Computed values

DFT (PBE) predicts that the (11-20) surface of CdHgTe2 [P3m1] (7.0 Å film) has a CBM depth below vacuum of 3.96 eV. PET-OMAD-S (machine-learned potential) predicts that LaTi3Si4 [Pm] has a formation energy per atom of -0.62 eV per atom. DFT (PBEsol) gives ordered Ba0.5Sr0.5Zr0.5Ti0.5O3 [F-43m] a directionally averaged hole effective mass (harmonic mean) of 1.223 m_0. DFT (PBE) gives the (111) face of L12 Fe3Pd [Pm-3m] (4.3 Å film) a net magnetic moment μ of 2.32 μB per atom. DFT (PBE) predicts that Ga substituting for Al in MoRu2Al [Fm-3m] (1 in 8) has a substitution energy E_sub of 0.71 eV. DFT (PBEsol) gives the (11-20) face of zinc germanium dinitride [R3m] (8.0 Å film) an avg. NN distance rNN of 1.846 angstrom, a distance between the top and bottom atomic planes of the slab of 6.921 angstrom and a minimum atomic pair distance r_min of 1.742 angstrom. PET-OMat-S (machine-learned potential) gives a V_N[0] center (site 4 of 4) in α-germanium(IV) nitride (28-atom cell, N-rich) a ΔEf of 2.43 eV. DFT (PBEsol) predicts that theta-aluminium oxide (remark: doubtful: it includes the strain energy of another functional's geometry) has a formation energy per atom of -3.08 eV per atom. In the lab, Al2O3 (corundum, R-3c) shows a formation enthalpy of -1675.7 kJ/mol, or -3.4735 eV/atom (single crystal, 298.15 K, combustion calorimetry). DFT (PBEsol) gives the (11-20) face of ordered In0.5Ga0.5P0.5Sb0.5 [P3m1] (8.4 Å film) an E_vac − E_VBM of 4.99 eV. DFT (LDA) gives a V_Mo[0] center (site 3 of 3) in ordered W0.25Mo0.75STe [Pm] (24-atom cell, from the pure elements) (remark: doubtful: it includes the strain energy of another functional's geometry) a ΔEf of 4.40 eV. DFT (PBEsol) predicts that WC-type vanadium monocarbide has a mean carrier speed at the Fermi energy of 2.580 10⁵ m/s, a spin polarization near EF of -10.78 % and a largest atomic spin magnetic moment of 0.474 μB. DFT (PBE) gives Bi5Sb3Te3Se3 [Cm] a ρ_calc of 7.284 g/cm3, an avg. NN distance rNN of 2.977 angstrom, a unit-cell edge length a of 28.27 angstrom, a lattice constant b of 4.358 angstrom, a lattice constant c of 7.546 angstrom and an angle β between the conventional lattice vectors a and c of 95.49 degrees.